Simulation summary

The etch step (*O)2SiF2 + HF(g) + H2O(g) → (*O)SiF3 + *OH + H2O(g) (HF breaking the Si-O back bond, with H2O as the proton's relay; once the site has reacted with 1 HF) on a-SiO2 with 4.1 F atoms/nm² (at the Si that starts bonded to F at 1.56, F at 1.57, O at 1.60 and O at 1.60 Å, whose 1.60 Å bond breaks, 1.45 nm² cell) was studied in HSE06-D3(BJ)//r²SCAN+rVV10 with a CCSD(T) cluster correction (remark: r2SCAN+rVV10 missed its lab check on barriers; a barrierless path may exist; a higher saddle may lie on the way; one patch of a glass that a learned potential made; one site of one small amorphous model; the saddle covers only a later part of the step; the surface is metastable, as it has a lower form), where its E(TS) − E(adsorbed reactants) equals 0.33 eV, its transition-state energy relative to the separated reactants equals -0.49 eV and its overall energy barrier (largest increase from any state to a subsequent one, including desorption) equals 0.47 eV.